Ca3AsP2 [P-62m, #189] was studied in DFT-r2SCAN, where its electron-phonon coupling strength calculated with r2SCAN at a hole concentration of 0.05 per atom equals 0.20, its logarithmic average frequency of the Eliashberg function α²F(ω) from r2SCAN with 0.05 doped holes per atom equals 20.1 meV, its anisotropic Tc at a doping of 0.05 holes per atom (r2SCAN) equals 0.0 K and its r2SCAN Tc for p-type doping of 0.05 holes per atom equals 0.0 K.
Within DFT-r2SCAN, CdHgTe2 [P-4m2, #115] is found to have an electron-phonon coupling strength calculated with r2SCAN at a hole concentration of 0.05 per atom of 0.157, a logarithmic average frequency of the Eliashberg function α²F(ω) from r2SCAN with 0.05 doped holes per atom of 4.8 meV, an anisotropic Tc at a doping of 0.05 holes per atom (r2SCAN) of 0.0 K and a r2SCAN Tc for p-type doping of 0.05 holes per atom of 0.0 K.
Cu2HgGeTe2Se2 [C2] was studied in DFT-r2SCAN, where its electron-phonon coupling strength calculated with r2SCAN at a hole concentration of 0.05 per atom equals 0.18, its logarithmic average frequency of the Eliashberg function α²F(ω) from r2SCAN with 0.05 doped holes per atom equals 8.6 meV, its anisotropic Tc at a doping of 0.05 holes per atom (r2SCAN) equals 0.0 K and its r2SCAN Tc for p-type doping of 0.05 holes per atom equals 0.0 K.
Bi2S3 [R-3m, #166] was studied in DFT-r2SCAN, where its electron-phonon coupling strength calculated with r2SCAN at a hole concentration of 0.05 per atom equals 0.392, its logarithmic average frequency of the Eliashberg function α²F(ω) from r2SCAN with 0.05 doped holes per atom equals 12.5 meV, its anisotropic Tc at a doping of 0.05 holes per atom (r2SCAN) equals 0.5 K and its r2SCAN Tc for p-type doping of 0.05 holes per atom equals 0.4 K.
Within DFT-r2SCAN, AgPS [Pnma, #62] is found to have an electron-phonon coupling strength calculated with r2SCAN at a hole concentration of 0.05 per atom of 0.272, a logarithmic average frequency of the Eliashberg function α²F(ω) from r2SCAN with 0.05 doped holes per atom of 10.0 meV, an anisotropic Tc at a doping of 0.05 holes per atom (r2SCAN) of 0.0 K and a r2SCAN Tc for p-type doping of 0.05 holes per atom of 0.0 K.
wurtz-stannite SnCdLi2S4 was studied in DFT-r2SCAN, where its electron-phonon coupling strength calculated with r2SCAN at a hole concentration of 0.05 per atom equals 0.319, its logarithmic average frequency of the Eliashberg function α²F(ω) from r2SCAN with 0.05 doped holes per atom equals 9.5 meV, its anisotropic Tc at a doping of 0.05 holes per atom (r2SCAN) equals 0.0 K and its r2SCAN Tc for p-type doping of 0.05 holes per atom equals 0.0 K.
Cu2ZnSiSe2S2 [C2] was studied in DFT-r2SCAN, where its electron-phonon coupling strength calculated with r2SCAN at a hole concentration of 0.05 per atom equals 0.215, its logarithmic average frequency of the Eliashberg function α²F(ω) from r2SCAN with 0.05 doped holes per atom equals 16.1 meV, its anisotropic Tc at a doping of 0.05 holes per atom (r2SCAN) equals 0.0 K and its r2SCAN Tc for p-type doping of 0.05 holes per atom equals 0.0 K.
Within DFT-r2SCAN, NaBC [P63/mmc] is found to have an electron-phonon coupling strength calculated with r2SCAN at a hole concentration of 0.05 per atom of 1.234, a logarithmic average frequency of the Eliashberg function α²F(ω) from r2SCAN with 0.05 doped holes per atom of 56.1 meV, an anisotropic Tc at a doping of 0.05 holes per atom (r2SCAN) of 105.2 K and a r2SCAN Tc for p-type doping of 0.05 holes per atom of 64.8 K.
Within DFT-r2SCAN, Ga4HgSb4Te [R3m, #160] is found to have an electron-phonon coupling strength calculated with r2SCAN at a hole concentration of 0.05 per atom of 0.211, a logarithmic average frequency of the Eliashberg function α²F(ω) from r2SCAN with 0.05 doped holes per atom of 10.6 meV, an anisotropic Tc at a doping of 0.05 holes per atom (r2SCAN) of 0.0 K and a r2SCAN Tc for p-type doping of 0.05 holes per atom of 0.0 K.
InGeS [R-3m, #166] was studied in DFT-r2SCAN, where its electron-phonon coupling strength calculated with r2SCAN at a hole concentration of 0.05 per atom equals 0.373, its logarithmic average frequency of the Eliashberg function α²F(ω) from r2SCAN with 0.05 doped holes per atom equals 13.1 meV, its anisotropic Tc at a doping of 0.05 holes per atom (r2SCAN) equals 1.4 K and its r2SCAN Tc for p-type doping of 0.05 holes per atom equals 0.3 K.
Cu2HgSnTe3S [Cm] was studied in DFT-r2SCAN, where its electron-phonon coupling strength calculated with r2SCAN at a hole concentration of 0.05 per atom equals 0.171, its logarithmic average frequency of the Eliashberg function α²F(ω) from r2SCAN with 0.05 doped holes per atom equals 8.2 meV, its anisotropic Tc at a doping of 0.05 holes per atom (r2SCAN) equals 0.0 K and its r2SCAN Tc for p-type doping of 0.05 holes per atom equals 0.0 K.
stannite SnZnAg2S4 was studied in DFT-r2SCAN, where its electron-phonon coupling strength calculated with r2SCAN at a hole concentration of 0.05 per atom equals 0.299, its logarithmic average frequency of the Eliashberg function α²F(ω) from r2SCAN with 0.05 doped holes per atom equals 12.5 meV, its anisotropic Tc at a doping of 0.05 holes per atom (r2SCAN) equals 0.0 K and its r2SCAN Tc for p-type doping of 0.05 holes per atom equals 0.0 K.
Within DFT-r2SCAN, MgAgAs-type SnAuSc is found to have an electron-phonon coupling strength calculated with r2SCAN at a hole concentration of 0.05 per atom of 0.112, a logarithmic average frequency of the Eliashberg function α²F(ω) from r2SCAN with 0.05 doped holes per atom of 16.6 meV, an anisotropic Tc at a doping of 0.05 holes per atom (r2SCAN) of 0.0 K and a r2SCAN Tc for p-type doping of 0.05 holes per atom of 0.0 K.
ZnCd2Te2Se [Cmc21, #36] was studied in DFT-r2SCAN, where its electron-phonon coupling strength calculated with r2SCAN at a hole concentration of 0.05 per atom equals 0.196, its logarithmic average frequency of the Eliashberg function α²F(ω) from r2SCAN with 0.05 doped holes per atom equals 7.3 meV, its anisotropic Tc at a doping of 0.05 holes per atom (r2SCAN) equals 0.0 K and its r2SCAN Tc for p-type doping of 0.05 holes per atom equals 0.0 K.
CdZnSn2Sb4 [I-4] was studied in DFT-r2SCAN, where its electron-phonon coupling strength calculated with r2SCAN at a hole concentration of 0.05 per atom equals 0.21, its logarithmic average frequency of the Eliashberg function α²F(ω) from r2SCAN with 0.05 doped holes per atom equals 9.0 meV, its anisotropic Tc at a doping of 0.05 holes per atom (r2SCAN) equals 0.0 K and its r2SCAN Tc for p-type doping of 0.05 holes per atom equals 0.0 K.